Within PW6B95-D3(BJ)//ωB97X-D3(BJ), the product complex of the gas-phase reaction Al(N(CH3)2)3 + Si2H6 → Al(N(CH3)2)2(SiH3) + SiH3N(CH3)2 (silylation) (singlet) (remark: not checked against measurements) is found to have a 298 K enthalpy referenced to the isolated reactants of -64.0 kJ/mol.

Within rev-vdW-DF2//r²SCAN+rVV10, the etch step CH3Cl(g) → CH3 (on 2 Ni) + Cl (on 4 Ni) (CH3Cl breaking its C-Cl bond) on bare Ni(100) (0.96 nm² cell) (remark: not checked against measurements) is found to have a reactant adsorption energy before reaction (negative means binding) of -0.54 eV and a ΔE_rxn (separated reactants → product) of -2.17 eV.

An O atom (bonded to 3 In; to 4 In without the defect; 3.47 Å from the defect) at interstitial H (charge +1; as a hydroxyl; nearest metals In at 2.6 Å, In at 2.7 Å, In at 3.1 Å, In at 3.3 Å and In at 3.4 Å) in In2O3 (amorphous) was studied in LAK on r²SCAN geometries (remark: such values missed their lab check; a learned potential made the glass; includes a lasting rearrangement of the glass), where its ¹⁷O C_Q equals 3.21 MHz.

an O vacancy near the interface of ZrO2/SiO2 on Si(001) (0.8 Å into the amorphous SiO2 from interface 3, the second interface of SiO2 with ZrO2, at a site bonded to 1 Si + 2 Zr) was studied in DFT (r2SCAN) (remark: one site in one model; a nearby site is lower; a lower state of another sort isn't counted; the same calculation in HSE06 missed its lab check), where its U_eff = E(q+1) + E(q−1) − 2E(q) at q = 0 equals 1.02 eV.

Within optB88-vdW//rev-vdW-DF2, the reaction Al(CH3)(Cp)* → Al(CH3)* + (Cp)* on Al-terminated D023-ZrAl3(110) (remark: this method puts whole depositions too far uphill) is found to have a reaction energy at infinite separation of the adsorbed species of -0.24 eV.

SiF2CH3* → SiFCH3* + F* on the Si-terminated Mo5Si3(110) surface was studied in harmonic transition-state theory on optB88-vdW//rev-vdW-DF2 (remark: the same calculation in rev-vdW-DF2 missed its lab check on barriers), where its log10 of the rate constant of the forward reaction in s⁻¹ at 200 °C equals 7.2, its log10 of the rate constant of the forward reaction in s⁻¹ at 300 °C equals 8.1, its log10 of the rate constant of the forward reaction in s⁻¹ at 400 °C equals 8.8 and its lg(k_rev/s⁻¹) at 300 °C, site-normalised, unit coverages equals 8.9.

Within rev-vdW-DF2, the band of the C-H stretch of CH3 bonded to C (the lower in wavenumber of 2 such; one mode per cell) at the reacting site before the step Et* → CH2=CH2* + H* (earlier: Et is adsorbed alone) on pristine Mo(110) slab (1.1 nm² cell) is found to have a mean length of the bonds involved in the stretch of 1.165 Å.

Within PBEsol + harmonic transition-state theory on rescaled r²SCAN geometries and vibrations, diffusion of interstitial O in tantalum nitride (Ta5N6) (P63/mcm) (in the fastest direction, along [001], under 1 bar of O2, as if the solution stayed dilute and no compound formed) (remark: not checked against measurements; the real crystal is probably full of vacancies, unlike this ideal one; a lower path may have been missed) is found to have a common logarithm of the permeability coefficient in atoms per metre per second at 100 °C of -19.0, a common logarithm of the permeability coefficient in atoms per metre per second at 400 °C of -2.6 and a common logarithm of the permeability coefficient in atoms per metre per second at 800 °C of 5.1.

An In atom (bonded to 6 O at 2.07 to 2.32 Å) in amorphous In-Ga-Zn oxide (In:Ga:Zn = 3:1:1) (defect-free, quenched sample 7) was studied in DFT (r2SCAN) (remark: such values missed their lab check, which had only other elements; a learned potential made the glass), where its QCC C_Q for In-115 equals -195 MHz and its quadrupolar asymmetry equals 0.75.

The reaction Si-C + HBr → Si-Br + H-C of one molecule with one Si-C bond in hydrogen-free a-SiOC containing 9 at.% carbon (Si42C10O64 cell) (at one 1.85 Å bond picked as typical, with the attacked Si bonded to 3 O and 1 C, and the leaving C to 4 Si at angles of 106°, 114° and 122° to the bond, with the molecule beside it, before it reacts) was studied in r²SCAN+rVV10 (remark: the glass is a bond-switching model), where its d(Si–C) between the attacked and leaving atoms equals 1.84 Å, its internuclear distance r between the attacked silicon and the bromine of the attacking molecule equals 4.27 Å, its Br(molecule)–H(transferred) distance equals 1.43 Å and its distance d(C–H) between the leaving and transferred atoms equals 4.80 Å.

Substitutional Pt on the C site in molybdenum carbide (MoC) (P-6m2) (rich limits set by the pure elements or spontaneous vacancies, ignoring other compounds) was studied in DFT (r2SCAN) (remark: not checked against measurements), where its solution energy of Pt under Mo-rich conditions, relative to bulk Pt equals 6.53 eV and its solution energy of Pt under C-rich conditions, relative to bulk Pt equals 6.96 eV.

The reaction P-O + H2S → P-SH + H-O of one molecule with one P-O bond in Si28B6P4O75 glass (a borophosphosilicate with Si, B and P in the atomic proportions 14:3:2) (at one 1.59 Å bond picked as typical, with the attacked P bonded to 4 O, and the leaving O to 1 P and 1 Si at an angle of 129° to the bond, in the product) was studied in r²SCAN+rVV10 (remark: the glass is a bond-switching model), where its Bader charge on P at the site of attack equals 3.34 e, its Bader charge on the leaving O atom equals -1.46 e, its Bader charge on the S atom of the molecule equals -0.40 e and its atoms-in-molecules (AIM) net charge of the transferred hydrogen equals 0.65 e.

Substitutional Al on the La site neighboring substitutional Ge on the La site in A-La2O3 (charge -3, at a 4-fold site of O, C1 symmetry) was studied in DFT (r2SCAN), where its average distance between the defect Al atom and 4 neighboring O atoms equals 1.787 Å and its total spin moment m_spin equals 0 μB.

Within DFT (r2SCAN), Al segregant at the Σ3 (111)[1-10] STGB in bcc W (one solute atom per 0.70 nm²) (remark: this method missed its lab check) is found to have a segregation energy at the most stable site, relative to a substitutional site in bulk W (negative = favorable segregation) of -0.44 eV.

Within r²SCAN+rVV10, the reaction Zn-O + HF → Zn-F + H-O of one molecule with one Zn-O bond in amorphous phase of ZnSnO3 (lowest found in a search over such bonds) (remark: this method missed its lab check on reaction energies; a learned potential made the glass; the search is unsure in glasses with a metal; the attacked bond doesn't fully break; includes a lasting rearrangement of the glass) is found to have a ΔEr with respect to the isolated gas molecule and the empty glass host (exothermic if < 0) of -1.72 eV.

The reaction Al-O + H2O → Al-OH + H-O of one molecule with one Al-O bond in amorphous phase of LaAlO3 (at one 1.71 Å bond picked for a low transition state, with the attacked Al bonded to 4 O, and the leaving O to 1 Al and 2 La at angles of 128° and 130° to the bond, at the transition state) was studied in r²SCAN+rVV10 (remark: a learned potential made the glass; other bonds change too; the attacked bond doesn't fully break), where its Bader charge on Al at the site of attack equals 2.48 e, its Bader charge on the leaving O atom equals -1.53 e, its Bader charge on the O atom of the molecule equals -1.42 e and its atoms-in-molecules (AIM) net charge of the transferred hydrogen equals 0.65 e.

Within DFT (r2SCAN), Li/Hf co-doped zinc-blende GaN (12.5% Li and 25% Hf, as fractions of cation sites) (stress-free, one quasi-random Ga30Hf12Li6N48 cell) (remark: not checked against measurements) is found to have a ΔE relative to wurtzite of 99.7 meV per formula unit.

Within ωB97M-V/SMD//B3LYP-D4, the second intermediate in the aqueous cleavage of the Zr-O bond of Zr(OH)3-OZr(OH)3 (a cluster model of ZrO2) by HF (2 further explicit waters, etchant at 1 mol/L, a path on which the metal first binds the new group; at this point: with the bond whole and a new group other than water on the metal) is found to have a Zr(central)–O(leaving) Wiberg index of 0.48, an IAO partial charge of the central Zr of 1.77 e, a leaving-oxygen IAO charge of -0.83 e and a Wiberg bond index of the newly formed Zr–F bond of 0.65.

Within DFT (r2SCAN), Ni on Al's site in Al7BN8 (Cm) (an ordered alloy, on the 4b site with 4 N neighbours at a mean 1.90 Å) (remark: this charge state isn't settled) is found to have a net atomic charge of Ni from Bader analysis, defect charge state +2 of 0.95 e.

nickel silicide (NiSi) (Pnma) (MnP-type structure, axes b < a < c, in uniaxial strain normal to (010), lateral lattice held) was studied in DFT (r2SCAN) (remark: not checked against measurements; approximate; only a few wavevectors were tested), where its soft-phonon-limited theoretical strength (true stress) equals 27.3 GPa and its critical engineering tensile strain εc for the first lattice instability equals 14.7 %.

Within RPBE on rescaled r²SCAN geometries, the S–vacancy complex in Pt (Fm-3m) (vacancies in equilibrium, under 1 bar each of H2S and H2, if no compound forms) (remark: not checked against measurements; run without spin, though r2SCAN would give the crystal moments) is found to have a log10 of the equilibrium concentration of dissolved S in atoms per host atom at 100 °C of -20.9, a log10 of the equilibrium concentration of dissolved S in atoms per host atom at 400 °C of -12.3 and a log10 of the equilibrium concentration of dissolved S in atoms per host atom at 800 °C of -8.1.

Within DFT (r2SCAN), oxygen vacancy with incorporated hydrogen near the interface between amorphous ZrO2 and the amorphous Al2O3 beneath it (0.9 Å into the amorphous Al2O3 from interface 1) (remark: one site in one model; includes a wider rearrangement of the stack; not checked against measurements) is found to have an Eb (positive if bound) vs. interstitial H 4.7 Å into amorphous Al2O3, EF at the conduction band minimum of amorphous ZrO2 of 0.31 eV.

The Ar interstitial in orthorhombic Sb2Se3 was studied in r²SCAN+rVV10 (remark: this charge state isn't settled), where its net atomic charge of Ar from Bader analysis, defect charge state -2 equals -0.08 e.

Within r²SCAN+rVV10, ZnEt2 adsorbed on bare Re(0001) (coverage 0.95 per nm², reacted: split into ZnC2H5 (on Re) and C2H5 (on Re), 1 Zn-C bond opened) is found to have a shortest interfacial Zn-Re bond, adsorbate Zn to substrate Re of 2.68 Å, a shortest interfacial C-Re bond, adsorbate C to substrate Re of 2.30 Å and a shortest interfacial H-Re bond, adsorbate H to substrate Re of 2.01 Å.